DFT results

According to r²SCAN+U, orthorhombic Na2MnCl4 [Pbam, #55] (300 K) has a κL along a in a single 100 nm grain of 0.88 W/m-K, a κL along b in a single 100 nm grain of 0.82 W/m-K and a c-axis κph within one 100 nm crystallite of 1.4 W/m-K.
According to r²SCAN + SOC, p-type conduction in orthorhombic LaOSe [Cmce, #64] (remark: The undoped crystal's own electrons and holes change the coefficient by 10 μV/K or more up to 10¹⁹ per cm³ at 900 K, and the second set's often at heavier doping and lower temperature too. Those values hang on the gap, and on giving electrons and holes the same relaxation time. r2SCAN usually makes a gap too narrow. HSE06 gives these bands a gap of 1.38 eV) has a Seebeck coefficient (1e+18 cm⁻³ doping, 600 K) of 581 uV/K, a Seebeck coefficient (1e+19 cm⁻³ doping, 600 K) of 386 uV/K, a Seebeck coefficient (1e+20 cm⁻³ doping, 600 K) of 189 uV/K and a Seebeck coefficient (1e+21 cm⁻³ doping, 600 K) of 34 uV/K.
According to DFT-r2SCAN, Y2MoO6 [I41/acd] (at 300 K) has a phonon frequency below which 50% of the heat is carried of 157 cm⁻¹ and a phonon frequency below which 90% of the heat is carried of 490 cm⁻¹.
At the r²SCAN+U level, MnGeO4 [Cmmm] (at 600 K) shows a median mean free path (MFP) of heat-conducting phonons of 25 nm, a median group velocity vg of the heat carriers of 4.7 km s⁻¹ and a median relaxation time of heat-carrying phonons of 4.8 ps.